DFT results

HSE06@PBE run on platinum oxide (PtO2), atomically thin sheet, 180°-twisted bilayer, O-on-O stacking finished: ionisation energy = 8.09 eV
HSE06 run on gallium selenide (GaSe), atomically thin sheet, double layer, 180° relative rotation, Se facing a hollow of the other layer finished: ionisation energy = 5.92 eV
PBE+D3 run on gallium sulfide (GaS), atomically thin sheet finished: ionisation energy = 6.33 eV
rVV10 run on SnSb2Te4, atomically thin sheet finished: ionisation energy = 5.11 eV
PBE+D3(BJ) run on PtSSe, atomically thin sheet, bilayer, one layer rotated by 180°, Se directly above Pt (remark: doubtful) finished: ionisation energy = 5.99 eV
PBE+D3 run on InTe, sheet, two layers, turned 180°, Te over Te finished: ionisation energy = 5.18 eV
HSEsol run on MoSSe, atomically thin sheet (remark: doubtful) finished: ionisation energy = 5.77 eV
HSE06 run on bismuth selenide (Bi2Se3), atomically thin sheet finished: ionisation energy = 6.37 eV
r2SCAN+rVV10 run on molybdenum telluride (MoTe2), atomically thin sheet, double layer, 180° relative rotation, Te facing a hollow of the other layer finished: ionisation energy = 5.00 eV
vdW-DF-C09 run on WSeTe, atomically thin sheet, bilayer, one layer rotated by 180°, Te directly above Se (remark: doubtful) finished: ionisation energy = 5.51 eV
HSEsol run on BiSbTe3, sheet (remark: doubtful) finished: ionisation energy = 5.44 eV
rev-vdW-DF2 run on GeBiSbS4, atomically thin sheet (remark: doubtful) finished: ionisation energy = 6.26 eV
HSE06 run on GeC, atomically thin sheet, bilayer, one layer rotated by 180°, C directly above Ge finished: ionisation energy = 5.34 eV
LDA run on bismuth telluride (Bi2Te3), atomically thin sheet, untwisted bilayer, Te over a subsurface Te site of the other layer finished: ionisation energy = 5.20 eV
RPBE run on InS, sheet finished: ionisation energy = 6.34 eV
rev-vdW-DF2 run on lead bromide (PbBr2), atomically thin sheet, two monolayers stacked with a 180° twist, bromine above deeper-lying bromine finished: ionisation energy = 7.16 eV
r²SCAN run on MnS2, sheet, two layers, turned 180°, S over Mn (remark: doubtful) finished: ionisation energy = 5.81 eV
PBE+D3 run on indium gallium sulfide (InGaS2), atomically thin sheet, double layer, 180° relative rotation, S facing a hollow of the other layer (remark: doubtful) finished: ionisation energy = 6.30 eV
revPBE+D3(BJ) run on Al2SeS, atomically thin sheet (remark: doubtful) finished: ionisation energy = 6.01 eV
PBE+D3(BJ) run on indium gallium selenide (InGaSe2), atomically thin sheet (remark: doubtful) finished: ionisation energy = 5.85 eV
PBE run on tungsten telluride (WTe2), atomically thin sheet, double layer, 180° relative rotation, Te facing a hollow of the other layer finished: ionisation energy = 4.67 eV
PBE+D3(BJ) run on MoSeTe, sheet, two layers, parallel, Te over Se (remark: doubtful) finished: ionisation energy = 5.47 eV
r2SCAN+D3(BJ) run on InGaSeTe, atomically thin sheet, bilayer, parallel stacking, Te over In (remark: doubtful) finished: ionisation energy = 5.91 eV
HSE06@PBE run on platinum selenide (PtSe2), atomically thin sheet, two monolayers in the same orientation, selenium above selenium finished: ionisation energy = 5.68 eV
r2SCAN+rVV10 run on tungsten selenide (WSe2), atomically thin sheet, two monolayers in the same orientation, selenium above selenium finished: ionisation energy = 5.29 eV
HSE06 run on tin sulfide (SnS2), atomically thin sheet, bilayer, parallel stacking, S over Sn finished: ionisation energy = 7.33 eV
rev-vdW-DF2 run on PbSb2Te4, sheet, two layers, parallel, Te over Te finished: ionisation energy = 5.12 eV
HSE06@PBE run on Sb2Se2Te, atomically thin sheet, two monolayers in the same orientation, selenium above selenium (remark: doubtful) finished: ionisation energy = 4.61 eV
r²SCAN run on zirconium sulfide (ZrS2), atomically thin sheet, two monolayers stacked with a 180° twist, sulfur above deeper-lying sulfur finished: ionisation energy = 6.67 eV
r²SCAN run on GeSe, sheet, two layers, turned 180°, Ge over Ge (remark: doubtful) finished: ionisation energy = 5.73 eV
PBE+D3(BJ) run on WSSe, sheet, two layers, parallel, S over a hollow (remark: doubtful) finished: ionisation energy = 4.26 eV
HSE06+D3(BJ)-ATM run on hafnium selenide (HfSe2), atomically thin sheet, two monolayers in the same orientation, selenium above selenium finished: ionisation energy = 5.99 eV